Calculated properties

Q: What does r2SCAN+rVV10 give for a shorted capacitor of polar (Pca21) ZrO2 (001) between Co-ended CoSi2(001) electrodes (8 cation planes thick, fluorite-type CoSi2 strained to fit the film, abrupt single-domain model, polarization counted from cubic fluorite, polarized from bottom to top, with one O moved from the film's outermost layer into the electrode at the bottom interface, one per 53 Å², neutral cell, planes counted from the interface that the polarization points away from) (remark: not checked against measurements)?
A: The avg. cation Bader charge, cation plane no. 1 is 2.53 e, the avg. cation Bader charge, cation plane no. 2 is 2.67 e, the avg. cation Bader charge, cation plane no. 3 is 2.67 e, the avg. cation Bader charge, cation plane no. 4 is 2.67 e, the avg. cation Bader charge, cation plane no. 5 is 2.68 e and the avg. cation Bader charge, cation plane no. 6 is 2.68 e.

Task: estimate the optB86b-vdW on r2SCAN geometries result for copper diffusing by the vacancy mechanism in AlRh (No. 221) (on Rh's site, paired with a vacancy of Rh) (remark: not checked against measurements).
Answer: solute–vacancy binding energy (positive = attractive) 0.07 eV

Q: What does TASK on r2SCAN geometries give for heavily tellurium-doped AlAs (F-43m, 1.4×10²¹ dopant atoms/cm³ on 6.25% of the arsenic sites) (periodic array of neutral dopants, at the undoped r2SCAN lattice, no spin-orbit coupling) (remark: not checked against measurements)?
A: The Fermi level relative to the conduction band minimum in the rigid-band model of the undoped host with the same number of electrons is 0.521 eV and the DOS at the Fermi level in the rigid-band approximation (undoped host, same electron density) is 4.7e+21 per eV per cm³.

Task: estimate the HSE06 result for substitutional manganese on the aluminum site (Mn(Al)) in alpha-Al2O3 (No. 167) (charge +1, spin 3/2, about C3 symmetry, nucleus: Al with 6 O at 1.85 to 1.96 Å, 3.28 Å from the atom with the most spin, mean of 3 alike) (remark: the sign means little, as η is near 1).
Answer: ²⁷Al quadrupolar coupling constant -1.82 MHz and EFG asymmetry parameter η 0.98

Q: What does PBEsol on r2SCAN geometries give for dissolved La in NiSi2 (No. 225) (rich limits set by the pure elements or spontaneous vacancies, ignoring other compounds) (remark: the same calculation in r2SCAN missed its lab check; this route is in doubt)?
A: The equilibrium activation energy for diffusion by the Si vacancy mechanism, relative to its most stable site (Ni-rich limit) is -1.02 eV and the activation energy for Si-vacancy-mediated diffusion at equilibrium under Si-rich conditions, referenced to the most stable site is -0.34 eV.

Q: What does rev-vdW-DF2 give for breakdown of Ir(CH2CHCH2)(CH2CHCH) already adsorbed on iridium (100) into Ir(CH2CHCH2)* and CH2CHCH* (remark: this method missed its lab check)?
A: The barrier height from the adsorbed reactant to the transition state is 0.40 eV.

Q: What does r²SCAN give for substitutional carbon on the nitrogen site adjacent to a vacancy on the nitrogen sublattice (C(N)–V(N)) in BN (No. 216) (charge +1, Cs symmetry, atom: the defect's C, with 4 B as neighbours)?
A: The on-site IFC along the stiffest principal axis (rest of the lattice fixed) is 52.1 eV/Å², the second-largest eigenvalue of the single-atom Hessian (all other atoms frozen) is 46.0 eV/Å² and the on-site force constant along the softest direction (all other atoms fixed) is 31.1 eV/Å².

Q: What does BEEF-vdW on rev-vdW-DF2 geometries give for an ordered monolayer of the carboxylic acid C13H23F3O2 (R-COOH → RCOO* + ½ H2, R = 12,12,12-trifluorododecyl) on bare NiAl(110) (2.89 molecules per nm², 1 per cell) (remark: this kind of calculation missed its lab check; such changes were mostly too negative)?
A: The overlayer-induced change in work function ΔW is -1.02 eV.

Task: estimate the r²SCAN result for a phosphorus-on-indium antisite defect (P(In)) in cubic InP (No. 216) (charge 0, C3v symmetry, local vibrational mode: the 5th highest of 6, mostly of atoms other than the defect's P, in a phonon gap).
Answer: highest proportion of the mode's vibrational kinetic energy localised on any one of the 3 P neighbours 2.26 Å from the P of the defect 0.41, mode kinetic energy fraction on the 2nd largest contributor of the 3 P neighbors 2.26 Å from the defect's P 0.19, 3rd largest fractional contribution to the kinetic energy of the mode among the 3 phosphorus atoms 2.26 Å from the defect's phosphorus atom 0.12 and fraction of the mode's kinetic energy on a nearby P atom 0.09

Task: estimate the HSE06 result for substitutional lanthanum on the hafnium site adjacent to a hydrogen interstitial defect (La(Hf)–H(i)) in o-HfO2 (No. 29) (in its lowest form at each charge) (remark: not checked against measurements).
Answer: Fermi level above E_V at which the stable charge state changes between 0 and -2, for a hydrostatic volume change of -1.5% 3.939 eV, Fermi level above E_V at which the stable charge state changes between 0 and -2, for a hydrostatic volume change of +1.5% 3.914 eV, (0/-2) charge transition level above the VBM at -2% biaxial strain in the (001) plane 3.823 eV, (0/-2) charge transition level above the VBM at +2% biaxial strain in the (001) plane 3.994 eV, (0/-2) charge transition level above the VBM at -1% strain under uniaxial stress along [100] 3.897 eV and (0/-2) charge transition level above the VBM at +1% strain under uniaxial stress along [100] 3.947 eV

Q: What does HSE06 give for substitutional gallium on the magnesium site adjacent to substitutional scandium on the magnesium site (Ga(Mg)–Sc(Mg)) in MgO (No. 225) (charge -1, spin 1/2, about C2v symmetry, nucleus: O with 5 Mg at 2.04 to 2.15 Å and 1 Ga at 2.19 Å, 4.54 Å from the atom with the most spin, mean of 2 alike)?
A: The smallest-magnitude principal value of the ¹⁷O hyperfine tensor is 9.88 MHz, the oxygen-17 hyperfine interaction tensor eigenvalue with the middle absolute value is 10.0 MHz, the largest-magnitude principal value of the ¹⁷O hyperfine tensor is 13.0 MHz and the core-polarization contribution to the ¹⁷O isotropic hyperfine coupling constant is -0.68 MHz.

Q: What does PBEsol with a finer k-mesh on r2SCAN+rVV10 geometries give for a slab of Pca2_1 Hf0.5Zr0.5O2(111) in contact on both sides with the (111) surface of short-circuited rhodium electrodes (6 cation planes thick, ordered alloy, fcc Rh strained to fit the film, abrupt single-domain model, polarization counted from cubic fluorite, with 1/2 N added for each outermost cation at its top interface, polarized toward the top interface) (remark: the same calculation in HSE06 missed its lab check)?
A: The electron SBH at the interface on the tail side of the polarization vector is 1.85 eV, the E_C − E_F at the interface that the polarisation points towards is 2.06 eV, the hole Schottky barrier height with polarization pointing away from the interface is 2.18 eV and the hole Schottky barrier height with polarization pointing toward the interface is 1.97 eV.